Calculations on gehlenite (C2AS) with r2SCAN meta-GGA yield an E_f of -3.30 eV atom⁻¹. Experimentally, it has a formation enthalpy of -3987.4 kJ/mol (298 K).
With r2SCANh, we obtain for InGa16Al15As32 [I-42m] an E_f of -0.56 eV atom⁻¹.
With r2SCAN meta-GGA, we obtain for BaCu3O4 [Cmmm] an E_f of -1.31 eV atom⁻¹.
Calculations on K6OTe2 [P-3m1] with r2SCAN+rVV10 yield an E_f of -1.24 eV atom⁻¹.
With r2SCAN meta-GGA, we obtain for Cu15Al4Sn [P4/m] an E_f of -0.13 eV atom⁻¹.
With r2SCAN meta-GGA, we obtain for BaAl2Ti2O8 [C2/c] an E_f of -3.32 eV atom⁻¹.
With r2SCAN+rVV10, we obtain for TaNi5 [Cmmm] an E_f of -0.20 eV atom⁻¹.
Calculations on Ac2ZnIn [Fm-3m] with r2SCAN meta-GGA yield an E_f of -0.41 eV atom⁻¹.
With r2SCAN meta-GGA, we obtain for La3AlO6 [Cmc21] an E_f of -3.64 eV atom⁻¹.
With r2SCAN+rVV10, we obtain for SmTmO3 [Pnma] an E_f of -3.89 eV atom⁻¹.
With r2SCAN meta-GGA, we obtain for Na2VO3 [Pnma] an E_f of -2.33 eV atom⁻¹.
Calculations on BaAg2GeTe4 [I222] with HSE06 hybrid DFT yield an E_f of -0.64 eV atom⁻¹.
With r2SCAN+rVV10, we obtain for CaF2-type PtGa2 an E_f of -0.61 eV atom⁻¹.
Calculations on Mo13O33 [C2] with r2SCAN meta-GGA yield an E_f of -2.08 eV atom⁻¹.
With HSE06 hybrid DFT, we obtain for In3(PO4)2 [I-43d] an E_f of -1.97 eV atom⁻¹.
Calculations on CdIn4As4Se [Cm] with r2SCAN meta-GGA yield an E_f of -0.45 eV atom⁻¹.